With r²SCAN, we obtain for P substituting for N (site 1 of 4) in Y3Sc5N8 [C2/m] (1 in 16) a substitutional energy of 2.9 eV.
Calculations on Ti2TaSi4Ge2 [C2, No. 5] with r²SCAN yield a formation energy per atom of -0.4 eV atom⁻¹.
Calculations on the CsCdAs (100) surface [P4/nmm, No. 129] (11.5 Å thin film) with HSE06 yield an ionization energy of 3.2 eV.
With GGA-PBEsol, we obtain for a (100)-oriented slab of Rb2AuCuTe2 (about 8 Å thick, orientation given in the ordered crystal's axes, with thallium in place of the outermost rubidium) a freestanding-film absorptance A(589 nm) of 9.768 % and a freestanding-film absorptance A(193 nm) of 7.282 %.
Calculations on Ca2PbBr6 [P-31m, No. 162] with r²SCAN yield a conduction-band effective mass of 0.73 m₀.
With GGA-PBEsol, we obtain for the DyCd2 (11-20) surface [P6/mmm, No. 191] (7.4 Å thin film) (remark: doubtful) a density of electronic states g(E) within roughly 0.2 eV on either side of the Fermi level of 3.001 states/eV per atom.
Calculations on chlorine on the sulfur site (site 2 of 3) in ordered VPtS1.5Se2.5 [Cm, No. 8] (substitution level 1/6) with PET-OMat-S+D3(BJ) (machine-learned potential) yield a substitutional energy of 0.1 eV.
With r²SCAN, we obtain for Cl substituting for S in Cu2GaAlS2Se2 [C2] (25% Cl) a lattice constant a of 7.795 Å, a unit cell dimension b of 11.00 Å, a cell length c of 5.627 Å, an average distance from the impurity site to the 4 nearest atoms of 2.659 Å and a per-atom volume change ΔV/V0 of 4.426 %.
With r²SCAN+SOC, we obtain for Zn substituting for Ga (next to 4 As) in In2Ga2As3Sb [Pmm2] (1 in 8) (remark: doubtful) a substitutional energy of 0.3 eV.
With EAM (force field), we obtain for Co2Pt2Cu3 [C2/m, No. 12] a mean atomic volume of 12 Å^3/atom.
Calculations on the MoRu2Co (11-20) surface [P-6m2, No. 187] (6.7 Å thin film) with GGA-PBEsol yield an E_surf of 3.0 J/m².
With MACE-MPA-0 (machine-learned potential), we obtain for LaZnPS [R-3m, No. 166] a formation energy per atom of -1.2 eV atom⁻¹.